First-principles data

bare β-Si3N4(0001), surface N atom (bonded to 2 Si, and to Si of the adsorbate; 0.1 Å below the adsorbate-free surface's top heavy atom) beside reacted SiMe3Cl (split into C3H8Si (on N and Si), H (on N) and Cl (on Si)), coverage 0.67 per nm² by PBEsol ΔSCF on r2SCAN+rVV10 geometries (remark: its lab check passed, but had no case like this; the surface is metastable, as it has a lower form; other products may be lower) → N 1s core ionization energy (relative to the vacuum level of the surface with no adsorbate, calibrated using one experimental peak) 403.13 eV, XPS chemical shift of N 1s from the substrate component 0.31 eV
TaCl3 + F⁻ channel of DEA to gaseous TaFCl3 by CCSD(T)//ωB97X-D3(BJ) (remark: not checked against measurements; a ground state's spin is unsure) → thermochemical reaction threshold ΔE(0 K) 2.46 eV